Relaxed structures from a DFT study of I on Se's site in Ge4SeS3 (P-1)

They can include metastable forms and reference structures, such as a clean host or a free molecule. Learned potentials proposed many of the starting structures, and made any amorphous part.

A periodic cell (Ge32IS24Se7, charge +1), relaxed in r2SCAN+rVV10:
64
Lattice="2.3529 -11.3034 -0.0003 -11.5463 -0.0593 -0.0006 -3.515 2.8268 -10.6645" pbc="T T T"
Ge -1.324 -7.212 -9.908
Ge -6.834 -7.422 -9.479
Ge -2.257 -1.763 -9.467
Ge -10.29 -4.659 -9.369
Ge -4.52 -4.603 -9.394
Ge -8.025 -1.783 -9.425
Ge -11.428 0.973 -9.372
Ge -5.691 1.038 -9.385
S -9.202 -7.9 -9.11
S -3.553 -7.836 -9.135
S -12.713 -4.951 -9.112
S -6.901 -5.002 -9.096
S -10.392 -2.245 -9.074
S -4.629 -2.195 -9.101
S -13.839 0.6 -9.103
S -8.074 0.637 -9.067
S -9.681 -5.091 -7.002
S -4.004 -5.001 -7.017
S -10.917 0.584 -7.004
S -5.125 0.585 -7.019
Se -6.395 -7.781 -6.945
I -0.578 -7.76 -6.899
Se -7.538 -2.136 -6.932
Se -1.768 -2.086 -6.939
Ge -9.314 -7.452 -6.745
Ge -3.872 -7.389 -6.741
Ge -7.33 -4.645 -6.717
Ge -1.651 -4.609 -6.717
Ge -10.779 -1.816 -6.707
Ge -5.031 -1.808 -6.724
Ge -2.749 0.753 -6.743
Ge -8.551 0.981 -6.701
Ge -11.078 -3.912 -3.955
Ge -5.322 -3.864 -3.96
Ge -8.85 -1.141 -3.968
Ge -9.883 -9.564 -3.927
Ge -4.129 -9.52 -3.944
Ge -7.69 -6.773 -3.929
Ge -1.934 -6.728 -3.878
Ge -3.106 -1.091 -3.942
Se -10.959 -6.428 -3.684
Se -5.183 -6.392 -3.727
S -8.706 -3.539 -3.654
S -2.945 -3.487 -3.655
Se -12.126 -0.773 -3.74
Se -6.346 -0.741 -3.735
S -7.532 -9.185 -3.642
S -1.766 -9.136 -3.605
S -4.627 -9.181 -1.57
S -8.077 -6.34 -1.573
S -5.785 -3.527 -1.584
S -0.024 -3.478 -1.58
S -9.244 -0.715 -1.594
S -3.482 -0.672 -1.577
S 1.141 -9.12 -1.508
S -2.332 -6.301 -1.538
Ge -6.994 -9.608 -1.303
Ge -1.287 -9.567 -1.258
Ge -8.171 -3.918 -1.296
Ge -2.429 -3.873 -1.289
Ge -11.613 -1.142 -1.271
Ge -4.71 -6.75 -1.221
Ge -10.449 -6.718 -1.197
Ge -5.856 -1.117 -1.242

A periodic cell (Ge32IS24Se7, charge -1), relaxed in r2SCAN+rVV10 with forces of up to 0.11 eV/Å left:
64
Lattice="2.3529 -11.3034 -0.0003 -11.5463 -0.0593 -0.0006 -3.515 2.8268 -10.6645" pbc="T T T"
Ge -1.269 -7.201 -9.934
Ge -6.774 -7.461 -9.554
Ge -13.722 -1.874 -9.419
Ge -7.926 -1.849 -9.433
Ge -5.585 1.017 -9.408
Ge -10.321 -4.649 -9.277
Ge -4.608 -4.645 -9.335
Ge -11.282 0.945 -9.328
S -3.464 -7.86 -9.16
S -12.808 -4.944 -9.162
S -10.338 -2.191 -9.191
S -7.962 0.594 -9.176
S -4.587 -2.225 -9.106
S -13.726 0.553 -9.115
S -9.059 -7.931 -9.049
S -7 -5.103 -9.037
Se -6.22 -8.012 -7.059
S -5.039 0.593 -7.052
I -0.409 -7.754 -6.965
S -4.053 -5.029 -7.009
Se -7.497 -2.169 -6.981
S -10.776 0.518 -7.04
S -10.127 -4.685 -6.944
Se -1.637 -2.159 -6.935
Ge -3.763 -7.403 -6.761
Ge -1.64 -4.673 -6.763
Ge -10.565 -2.051 -6.774
Ge -8.399 0.706 -6.789
Ge -2.659 0.808 -6.777
Ge -8.789 -7.55 -6.672
Ge -7.78 -5.164 -6.661
Ge -5.047 -1.83 -6.745
Ge -9.766 -9.533 -4.174
Ge -4.053 -9.557 -4.004
Ge -11.06 -3.913 -3.992
Ge -5.313 -3.888 -4.046
Ge -8.791 -1.167 -4.036
Ge -3.024 -1.117 -4.003
Ge -7.625 -6.82 -3.909
Ge -1.861 -6.78 -3.938
Se -5.138 -6.414 -3.75
Se -12.044 -0.779 -3.816
Se -6.27 -0.778 -3.777
S -7.44 -9.23 -3.691
S -1.684 -9.181 -3.667
Se -10.898 -6.444 -3.709
S -8.686 -3.562 -3.682
S -2.918 -3.522 -3.691
S -4.551 -9.227 -1.623
S 1.239 -9.143 -1.567
S -8.037 -6.355 -1.573
S -2.281 -6.338 -1.579
S -5.763 -3.569 -1.649
S -0.001 -3.49 -1.611
S -9.188 -0.732 -1.639
S -3.403 -0.704 -1.623
Ge -6.933 -9.636 -1.346
Ge -1.179 -9.591 -1.299
Ge -8.145 -3.922 -1.302
Ge -2.399 -3.9 -1.325
Ge -5.786 -1.158 -1.269
Ge -11.565 -1.135 -1.342
Ge -10.42 -6.769 -1.212
Ge -4.644 -6.795 -1.228

A periodic cell (Ge72IS54Se17, charge +1), relaxed in r2SCAN+rVV10:
144
Lattice="6.8548 8.5378 -10.6638 6.9353 8.5062 10.6651 10.3842 -8.4173 -10.6642" pbc="T T T"
Ge 14.509 1.198 -17.396
Ge 14.267 -0.908 -14.6
Ge 16.49 1.86 -14.556
Ge 13.09 4.736 -14.621
Ge 18.858 4.766 -14.604
Se 13.235 2.209 -14.397
S 16.632 -0.547 -14.287
S 15.462 5.097 -14.323
S 21.229 5.142 -14.311
S 11.487 -3.404 -12.236
S 13.768 -0.588 -12.235
S 10.319 2.224 -12.249
S 16.081 2.264 -12.21
S 12.598 5.051 -12.25
S 18.359 5.087 -12.239
Ge 11.385 -0.98 -11.953
Ge 10.213 4.643 -11.964
Ge 15.969 4.691 -11.956
Ge 13.7 1.828 -11.896
Ge 12.545 7.464 -11.901
Ge 18.291 7.495 -11.898
Ge 10.231 -7.131 -9.941
Ge 12.819 -4.512 -9.374
Ge 9.304 -1.665 -9.42
Ge 15.091 -1.645 -9.415
Ge 17.416 1.168 -9.352
Ge 8.136 3.935 -9.449
Ge 13.906 4.001 -9.412
Ge 19.674 4.021 -9.412
Ge 10.501 6.761 -9.36
Ge 16.24 6.822 -9.353
Ge 22.003 6.852 -9.378
Ge 11.645 1.137 -9.349
S 10.402 -4.819 -9.124
S 12.72 -2.1 -9.063
S 9.254 0.75 -9.065
S 15.026 0.771 -9.066
S 11.529 3.558 -9.067
S 17.299 3.591 -9.068
S 8.099 6.351 -9.092
S 13.853 6.419 -9.065
S 19.63 6.438 -9.062
S 10.395 9.198 -9.092
S 16.11 9.246 -9.071
S 21.795 9.284 -9.128
S 7.541 -4.939 -7.006
S 6.388 0.68 -6.996
S 12.171 0.712 -6.988
S 5.24 6.277 -7.014
S 10.993 6.364 -6.997
S 16.762 6.396 -6.988
Se 9.78 -2.042 -6.924
Se 8.613 3.578 -6.937
Se 14.385 3.612 -6.923
I 7.456 9.216 -6.939
Se 13.21 9.265 -6.939
Se 18.95 9.295 -6.932
Ge 9.907 -4.563 -6.728
Ge 6.523 -1.719 -6.699
Ge 12.301 -1.687 -6.697
Ge 8.751 1.037 -6.696
Ge 14.539 1.082 -6.701
Ge 5.33 3.875 -6.719
Ge 11.13 3.96 -6.698
Ge 16.894 3.995 -6.705
Ge 7.617 6.426 -6.727
Ge 13.366 6.729 -6.697
Ge 19.129 6.763 -6.695
Ge 10.229 9.635 -6.727
Ge 15.732 9.666 -6.704
Ge 8.465 -1.039 -3.953
Ge 5.053 1.848 -3.954
Ge 10.836 1.88 -3.954
Ge 15.432 7.557 -3.954
Ge 17.663 10.323 -3.951
Ge 14.254 13.218 -3.954
Ge 14.222 -0.996 -3.947
Ge 16.626 1.902 -3.925
Ge 7.288 4.617 -3.93
Ge 13.065 4.647 -3.938
Ge 18.83 4.695 -3.938
Ge 9.645 7.544 -3.94
Ge 11.884 10.306 -3.927
Se 5.204 -0.678 -3.725
Se 10.973 -0.647 -3.725
S 7.422 2.217 -3.656
Se 4.019 4.978 -3.715
Se 9.795 5.011 -3.726
Se 15.575 5.024 -3.702
S 12.02 7.904 -3.651
S 17.802 7.922 -3.652
Se 8.62 10.663 -3.694
Se 14.39 10.694 -3.726
S 16.626 13.571 -3.656
S 13.213 2.244 -3.637
S 18.973 2.277 -3.645
S 2.291 -0.664 -1.587
S 8.062 -0.633 -1.583
S 13.814 -0.593 -1.577
S 4.56 2.166 -1.573
S 10.333 2.199 -1.587
S 6.874 5.018 -1.572
S 12.649 5.059 -1.579
S 9.164 7.85 -1.575
S 14.932 7.882 -1.587
S 11.481 10.716 -1.571
S 13.756 13.536 -1.574
S 16.075 2.263 -1.501
Ge 2.195 1.751 -1.311
Ge 7.949 1.788 -1.298
Ge 13.635 1.814 -1.269
Ge 6.776 7.444 -1.274
Ge 12.542 7.483 -1.294
Ge 11.357 13.136 -1.288
Ge 13.713 15.932 -1.259
Ge 4.499 4.591 -1.225
Ge 10.272 4.619 -1.236
Ge 16.046 4.733 -1.201
Ge 9.103 10.267 -1.213
Ge 14.879 10.295 -1.24
Ge 5.915 1.118 1.212
Ge 11.631 1.153 1.235
Ge 10.479 6.793 1.249
Ge 8.231 3.938 1.296
Ge 13.962 3.986 1.3
Ge 12.81 9.595 1.3
S 5.848 3.536 1.576
S 11.586 3.568 1.59
S 8.106 6.357 1.588
S 13.866 6.398 1.59
S 10.42 9.205 1.594
S 12.691 12.011 1.576
S 3.028 3.461 3.656
S 8.741 3.519 3.665
Se 5.191 6.39 3.738
Se 10.954 6.403 3.743
S 7.554 9.163 3.674
Se 9.764 12.042 3.74
Ge 5.388 3.877 3.948
Ge 11.11 3.879 3.968
Ge 7.698 6.764 3.954
Ge 9.923 9.517 3.962
Ge 9.639 7.432 6.7
Se 6.36 7.808 6.944

A periodic cell (Ge72IS54Se17, charge -1), relaxed in r2SCAN+rVV10:
144
Lattice="6.8548 8.5378 -10.6638 6.9353 8.5062 10.6651 10.3842 -8.4173 -10.6642" pbc="T T T"
Ge 14.521 1.191 -17.403
Ge 14.266 -0.926 -14.633
Ge 16.49 1.838 -14.595
Ge 13.07 4.724 -14.643
Ge 18.837 4.755 -14.601
Se 13.22 2.198 -14.41
S 16.634 -0.567 -14.307
S 15.44 5.088 -14.323
S 21.206 5.128 -14.296
S 13.766 -0.609 -12.276
S 10.302 2.22 -12.276
S 12.578 5.031 -12.279
S 11.473 -3.419 -12.244
S 16.078 2.255 -12.24
S 18.343 5.082 -12.233
Ge 11.381 -0.99 -11.957
Ge 10.189 4.642 -11.982
Ge 15.956 4.674 -11.959
Ge 13.7 1.802 -11.902
Ge 12.529 7.445 -11.907
Ge 18.279 7.498 -11.905
Ge 10.244 -7.141 -9.836
Ge 9.327 -1.7 -9.384
Ge 15.085 -1.626 -9.384
Ge 17.397 1.18 -9.372
Ge 8.162 3.928 -9.424
Ge 13.939 3.933 -9.444
Ge 19.686 4.012 -9.416
Ge 16.259 6.802 -9.38
Ge 22.005 6.844 -9.38
Ge 12.746 -4.46 -9.252
Ge 11.695 1.092 -9.324
Ge 10.548 6.727 -9.343
S 10.278 -4.807 -9.162
S 12.673 -1.999 -9.168
S 9.268 0.717 -9.075
S 15.011 0.818 -9.129
S 11.55 3.54 -9.139
S 17.309 3.607 -9.093
S 8.127 6.343 -9.082
S 13.885 6.355 -9.126
S 19.632 6.428 -9.07
S 16.117 9.232 -9.088
S 21.787 9.27 -9.129
S 10.47 9.141 -9.02
S 7.479 -4.955 -7.011
S 6.389 0.665 -7.004
S 12.168 0.733 -7.017
Se 14.397 3.591 -6.96
S 5.239 6.294 -7.023
S 11.066 6.275 -6.997
S 16.758 6.398 -7.012
Se 13.311 9.073 -7.037
I 7.546 9.26 -6.965
S 12.944 -4.509 -6.921
Se 9.827 -2.087 -6.912
Se 15.468 -1.936 -6.934
Se 8.652 3.539 -6.943
Se 18.948 9.277 -6.941
Ge 9.885 -4.6 -6.753
Ge 12.428 -1.879 -6.757
Ge 11.199 3.861 -6.776
Ge 6.515 -1.74 -6.719
Ge 8.774 1.012 -6.719
Ge 14.534 0.983 -6.741
Ge 5.352 3.89 -6.727
Ge 16.877 3.986 -6.728
Ge 7.62 6.523 -6.733
Ge 13.444 6.552 -6.747
Ge 19.122 6.754 -6.703
Ge 15.781 9.65 -6.709
Ge 10.76 9.559 -6.644
Ge 8.458 -1.048 -3.961
Ge 14.212 -1.013 -3.977
Ge 5.035 1.841 -3.955
Ge 10.823 1.866 -3.98
Ge 13.042 4.627 -3.958
Ge 15.41 7.546 -3.967
Ge 9.652 7.553 -4.023
Ge 17.653 10.31 -3.968
Ge 14.2 13.217 -4.014
Ge 16.603 1.897 -3.937
Ge 7.272 4.612 -3.93
Ge 18.815 4.679 -3.939
Ge 11.872 10.275 -3.877
Se 5.187 -0.685 -3.733
Se 10.961 -0.659 -3.731
S 7.402 2.206 -3.668
S 13.198 2.229 -3.654
Se 4.004 4.963 -3.713
Se 9.779 4.999 -3.742
Se 15.55 5.015 -3.72
S 17.782 7.909 -3.669
Se 8.615 10.648 -3.701
Se 14.364 10.685 -3.742
S 16.589 13.566 -3.679
S 18.956 2.265 -3.641
S 12.017 7.877 -3.637
S 2.278 -0.67 -1.585
S 8.042 -0.638 -1.592
S 13.799 -0.599 -1.592
S 4.55 2.154 -1.57
S 10.325 2.195 -1.607
S 6.861 5.009 -1.564
S 12.625 5.04 -1.593
S 9.154 7.852 -1.599
S 14.917 7.872 -1.602
S 13.735 13.532 -1.6
S 16.07 2.244 -1.524
S 11.465 10.709 -1.542
Ge 2.179 1.748 -1.292
Ge 7.939 1.785 -1.306
Ge 13.642 1.81 -1.287
Ge 10.24 4.614 -1.257
Ge 6.776 7.441 -1.273
Ge 12.528 7.455 -1.289
Ge 14.871 10.287 -1.256
Ge 11.35 13.141 -1.28
Ge 13.699 15.926 -1.257
Ge 4.486 4.59 -1.205
Ge 16.032 4.705 -1.214
Ge 9.075 10.25 -1.215
Ge 5.902 1.096 1.108
Ge 11.622 1.15 1.223
Ge 13.926 3.952 1.31
Ge 10.413 6.76 1.253
Ge 12.804 9.572 1.306
Ge 8.084 3.915 1.35
S 11.529 3.556 1.583
S 8.032 6.342 1.608
S 13.865 6.37 1.585
S 10.405 9.185 1.593
S 12.708 12 1.58
S 5.718 3.437 1.673
S 8.69 3.498 3.688
Se 10.932 6.395 3.739
S 7.534 9.203 3.655
Se 9.782 12.04 3.736
Ge 4.905 3.407 4.028
Ge 11.067 3.871 3.96
Ge 7.54 6.785 3.963
Ge 9.897 9.507 3.951
Ge 9.613 7.426 6.696
Se 6.353 7.798 6.934

A periodic cell (Ge32IS24Se7, charge -1), relaxed in r2SCAN+rVV10:
64
Lattice="2.3529 -11.3034 -0.0003 -11.5463 -0.0593 -0.0006 -3.515 2.8268 -10.6645" pbc="T T T"
Ge -1.292 -7.227 -9.938
Ge -6.795 -7.455 -9.483
Ge -2.236 -1.754 -9.459
Ge -4.491 -4.648 -9.351
Ge -8.006 -1.777 -9.428
Ge -11.41 1.018 -9.39
Ge -5.667 1.091 -9.414
Ge -10.29 -4.692 -9.349
S -9.165 -7.886 -9.086
S -3.506 -7.812 -9.131
S -6.879 -5.022 -9.097
S -12.716 -4.943 -9.128
S -10.376 -2.249 -9.097
S -4.611 -2.211 -9.113
S -13.831 0.617 -9.107
S -8.059 0.646 -9.088
S -9.674 -5.133 -6.958
S -10.911 0.589 -7.022
S -5.132 0.591 -7.039
Se -6.366 -7.801 -6.948
I -0.599 -7.756 -6.92
S -3.982 -5.043 -6.947
Se -7.529 -2.155 -6.929
Se -1.758 -2.094 -6.927
Ge -7.327 -4.695 -6.701
Ge -1.624 -4.641 -6.711
Ge -10.768 -1.811 -6.738
Ge -5.024 -1.801 -6.745
Ge -2.73 0.754 -6.737
Ge -8.521 0.965 -6.707
Ge -9.247 -7.502 -6.639
Ge -3.798 -7.438 -6.626
Ge -9.922 -9.51 -4.014
Ge -4.164 -9.477 -3.988
Ge -7.754 -6.716 -4.009
Ge -11.095 -3.911 -3.99
Ge -5.332 -3.868 -3.982
Ge -8.854 -1.142 -3.98
Ge -2.007 -6.673 -3.946
Ge -3.109 -1.085 -3.945
Se -12.134 -0.747 -3.782
Se -6.353 -0.727 -3.772
S -7.559 -9.141 -3.741
S -1.804 -9.089 -3.661
Se -10.964 -6.421 -3.697
Se -5.193 -6.395 -3.735
S -8.71 -3.54 -3.662
S -2.946 -3.484 -3.655
S -4.65 -9.175 -1.587
S -8.128 -6.349 -1.586
S -2.365 -6.312 -1.553
S -5.801 -3.539 -1.596
S -0.036 -3.488 -1.596
S -9.265 -0.699 -1.612
S -3.496 -0.658 -1.586
S 1.127 -9.118 -1.527
Ge -7.026 -9.566 -1.377
Ge -1.297 -9.523 -1.291
Ge -8.2 -3.95 -1.294
Ge -2.449 -3.9 -1.283
Ge -11.635 -1.145 -1.305
Ge -5.873 -1.121 -1.266
Ge -4.751 -6.743 -1.207
Ge 1.037 -6.654 -1.191

A periodic cell (Ge32IS24Se7, charge +1), relaxed in HSE06:
64
Lattice="2.3529 -11.3034 -0.0003 -11.5463 -0.0593 -0.0006 -3.515 2.8268 -10.6645" pbc="T T T"
Ge -1.342 -7.199 -9.912
Ge -6.849 -7.416 -9.458
Ge -10.299 -4.648 -9.374
Ge -4.53 -4.6 -9.389
Ge -8.037 -1.777 -9.418
Ge -2.271 -1.754 -9.449
Ge -11.443 0.983 -9.367
Ge -5.706 1.042 -9.388
S -9.209 -7.895 -9.096
S -3.564 -7.833 -9.139
S -6.906 -4.997 -9.095
S -12.721 -4.939 -9.122
S -10.399 -2.238 -9.068
S -4.637 -2.197 -9.091
S -13.848 0.604 -9.095
S -8.085 0.641 -9.068
S -9.689 -5.083 -7.019
S -4.007 -5 -7.028
S -10.925 0.591 -7.014
S -5.132 0.592 -7.034
Se -6.399 -7.782 -6.942
I -0.592 -7.757 -6.894
Se -7.547 -2.135 -6.933
Se -1.775 -2.091 -6.937
Ge -3.877 -7.383 -6.752
Ge -9.333 -7.437 -6.743
Ge -7.34 -4.648 -6.725
Ge -1.657 -4.616 -6.734
Ge -10.79 -1.804 -6.71
Ge -5.04 -1.798 -6.724
Ge -2.765 0.753 -6.742
Ge -8.563 0.979 -6.71
Ge -5.313 -3.865 -3.953
Ge -8.838 -1.147 -3.965
Ge -9.871 -9.565 -3.914
Ge -4.118 -9.523 -3.936
Ge -7.676 -6.778 -3.929
Ge -1.92 -6.741 -3.879
Ge -11.068 -3.912 -3.945
Ge -3.092 -1.104 -3.94
Se -10.947 -6.431 -3.676
Se -5.17 -6.395 -3.726
Se -12.113 -0.776 -3.742
Se -6.332 -0.745 -3.733
S -7.526 -9.187 -3.633
S -1.759 -9.143 -3.592
S -8.702 -3.539 -3.645
S -2.941 -3.494 -3.644
S -4.618 -9.187 -1.571
S -8.065 -6.338 -1.583
S -5.781 -3.534 -1.588
S -0.018 -3.49 -1.579
S -9.236 -0.715 -1.6
S -3.477 -0.674 -1.586
S 1.145 -9.125 -1.502
S -2.32 -6.303 -1.548
Ge -6.98 -9.61 -1.308
Ge -1.288 -9.573 -1.254
Ge -8.165 -3.92 -1.299
Ge -2.421 -3.879 -1.292
Ge -11.598 -1.157 -1.284
Ge -4.691 -6.757 -1.231
Ge -10.432 -6.72 -1.199
Ge -5.845 -1.125 -1.25

A periodic cell (Ge32IS24Se7, charge -1), relaxed in HSE06:
64
Lattice="2.3529 -11.3034 -0.0003 -11.5463 -0.0593 -0.0006 -3.515 2.8268 -10.6645" pbc="T T T"
Ge -1.283 -7.171 -9.923
Ge -6.785 -7.458 -9.546
Ge -13.72 -1.863 -9.415
Ge -7.922 -1.845 -9.424
Ge -5.598 1.015 -9.413
Ge -10.326 -4.637 -9.277
Ge -4.625 -4.64 -9.33
Ge -11.286 0.938 -9.326
S -3.471 -7.859 -9.168
S -12.809 -4.919 -9.169
S -10.328 -2.184 -9.185
S -7.972 0.594 -9.17
S -4.577 -2.221 -9.099
S -13.728 0.559 -9.102
S -9.063 -7.947 -9.042
S -7.01 -5.11 -9.026
Se -6.223 -8.004 -7.07
S -5.047 0.605 -7.067
I -0.427 -7.77 -6.954
S -4.043 -5.019 -7.017
S -10.129 -4.666 -6.955
Se -7.533 -2.156 -6.97
S -10.783 0.526 -7.042
Se -1.66 -2.167 -6.934
Ge -3.763 -7.394 -6.773
Ge -1.637 -4.68 -6.77
Ge -10.586 -2.038 -6.783
Ge -5.073 -1.815 -6.754
Ge -8.412 0.717 -6.792
Ge -2.673 0.804 -6.775
Ge -8.795 -7.567 -6.679
Ge -7.789 -5.159 -6.659
Ge -9.75 -9.542 -4.154
Ge -4.044 -9.558 -3.997
Ge -11.051 -3.92 -3.988
Ge -5.306 -3.894 -4.033
Ge -8.782 -1.171 -4.039
Ge -3.018 -1.13 -4.001
Ge -7.62 -6.82 -3.91
Ge -1.853 -6.786 -3.935
Se -12.037 -0.791 -3.819
Se -6.259 -0.781 -3.779
S -7.428 -9.222 -3.683
S -1.68 -9.183 -3.655
Se -10.896 -6.453 -3.697
Se -5.131 -6.427 -3.748
S -8.684 -3.559 -3.668
S -2.917 -3.527 -3.682
S -9.184 -0.742 -1.656
S -4.55 -9.234 -1.627
S 1.237 -9.148 -1.57
S -8.033 -6.36 -1.583
S -2.271 -6.332 -1.585
S -5.751 -3.564 -1.649
S 0.008 -3.49 -1.619
S -3.398 -0.705 -1.633
Ge -6.924 -9.648 -1.351
Ge -11.557 -1.14 -1.354
Ge -1.179 -9.598 -1.299
Ge -8.125 -3.931 -1.309
Ge -2.388 -3.902 -1.329
Ge -5.773 -1.161 -1.276
Ge -10.408 -6.776 -1.213
Ge -4.63 -6.803 -1.236

A periodic cell (Ge32IS24Se7, charge +1), relaxed in DD-RSH-CAM:
64
Lattice="2.3529 -11.3034 -0.0003 -11.5463 -0.0593 -0.0006 -3.515 2.8268 -10.6645" pbc="T T T"
Ge -1.341 -7.201 -9.922
Ge -6.852 -7.416 -9.469
Ge -2.272 -1.753 -9.459
Ge -10.299 -4.651 -9.378
Ge -4.529 -4.602 -9.395
Ge -8.039 -1.776 -9.427
Ge -11.441 0.98 -9.374
Ge -5.703 1.041 -9.393
S -9.212 -7.897 -9.1
S -3.567 -7.835 -9.141
S -6.908 -4.995 -9.1
S -12.722 -4.937 -9.127
S -10.401 -2.239 -9.071
S -4.639 -2.197 -9.094
S -13.848 0.606 -9.101
S -8.085 0.642 -9.073
S -9.688 -5.086 -7.017
S -4.007 -5 -7.027
S -10.923 0.59 -7.014
S -5.129 0.592 -7.033
Se -6.404 -7.78 -6.942
I -0.595 -7.753 -6.895
Se -7.551 -2.133 -6.933
Se -1.777 -2.087 -6.937
Ge -9.328 -7.442 -6.739
Ge -3.876 -7.384 -6.748
Ge -7.338 -4.649 -6.722
Ge -1.656 -4.616 -6.731
Ge -10.787 -1.806 -6.706
Ge -5.038 -1.799 -6.72
Ge -2.759 0.751 -6.74
Ge -8.56 0.977 -6.708
Ge -5.315 -3.864 -3.956
Ge -8.84 -1.146 -3.97
Ge -9.873 -9.563 -3.923
Ge -4.12 -9.522 -3.938
Ge -7.678 -6.778 -3.933
Ge -1.923 -6.739 -3.881
Ge -11.07 -3.911 -3.948
Ge -3.094 -1.102 -3.944
Se -10.946 -6.433 -3.674
Se -5.168 -6.397 -3.725
Se -12.111 -0.778 -3.742
Se -6.33 -0.747 -3.732
S -7.526 -9.187 -3.633
S -1.76 -9.143 -3.592
S -8.703 -3.539 -3.645
S -2.942 -3.493 -3.645
S -4.617 -9.188 -1.565
S -8.063 -6.337 -1.58
S -5.78 -3.535 -1.582
S -0.017 -3.492 -1.574
S -9.233 -0.715 -1.597
S -3.474 -0.674 -1.583
S 1.145 -9.124 -1.502
S -2.318 -6.301 -1.544
Ge -6.981 -9.609 -1.302
Ge -8.166 -3.918 -1.292
Ge -2.423 -3.877 -1.285
Ge -11.596 -1.157 -1.275
Ge -1.289 -9.571 -1.247
Ge -4.69 -6.757 -1.22
Ge -10.431 -6.718 -1.189
Ge -5.842 -1.125 -1.24

A periodic cell (Ge32IS24Se7, charge -1), relaxed in DD-RSH-CAM:
64
Lattice="2.3529 -11.3034 -0.0003 -11.5463 -0.0593 -0.0006 -3.515 2.8268 -10.6645" pbc="T T T"
Ge -1.281 -7.174 -9.935
Ge -6.788 -7.455 -9.557
Ge -13.72 -1.863 -9.423
Ge -7.924 -1.844 -9.434
Ge -5.596 1.014 -9.417
Ge -10.326 -4.637 -9.283
Ge -4.62 -4.639 -9.334
Ge -11.286 0.936 -9.329
S -3.473 -7.859 -9.17
S -12.809 -4.917 -9.171
S -10.33 -2.183 -9.188
S -7.973 0.596 -9.174
S -4.58 -2.218 -9.103
S -13.729 0.56 -9.108
S -9.068 -7.947 -9.048
S -7.009 -5.103 -9.032
Se -6.228 -8.002 -7.071
S -5.045 0.602 -7.065
I -0.425 -7.766 -6.95
S -4.042 -5.019 -7.016
S -10.13 -4.673 -6.953
Se -7.534 -2.16 -6.969
S -10.784 0.521 -7.039
Se -1.66 -2.163 -6.933
Ge -3.759 -7.396 -6.767
Ge -1.634 -4.679 -6.766
Ge -10.581 -2.043 -6.777
Ge -8.41 0.709 -6.787
Ge -2.667 0.798 -6.772
Ge -8.801 -7.573 -6.678
Ge -7.781 -5.142 -6.657
Ge -5.066 -1.82 -6.749
Ge -9.758 -9.539 -4.165
Ge -4.048 -9.557 -3.999
Ge -11.054 -3.916 -3.99
Ge -5.309 -3.891 -4.036
Ge -8.786 -1.168 -4.043
Ge -3.019 -1.127 -4.004
Ge -7.624 -6.822 -3.912
Ge -1.856 -6.785 -3.936
Se -5.131 -6.428 -3.75
Se -12.033 -0.791 -3.818
Se -6.255 -0.785 -3.78
S -7.432 -9.225 -3.684
S -1.681 -9.184 -3.657
Se -10.893 -6.453 -3.695
S -8.684 -3.559 -3.67
S -2.918 -3.526 -3.683
S -9.182 -0.743 -1.651
S -4.548 -9.235 -1.621
S 1.239 -9.148 -1.567
S -8.031 -6.359 -1.581
S -2.27 -6.332 -1.58
S -5.751 -3.566 -1.644
S 0.009 -3.493 -1.614
S -3.396 -0.706 -1.629
Ge -6.926 -9.646 -1.348
Ge -1.18 -9.597 -1.296
Ge -8.127 -3.928 -1.303
Ge -2.39 -3.9 -1.324
Ge -5.773 -1.162 -1.268
Ge -11.556 -1.141 -1.347
Ge -10.407 -6.774 -1.203
Ge -4.63 -6.802 -1.229
